ordered YAs0.75P0.25 in Cmmm by r2SCAN => reflectance (λ = 450 nm) 35 %, reflectance (λ = 550 nm) 35 %, reflectance (λ = 633 nm) 37 %, reflectance (λ = 650 nm) 37 %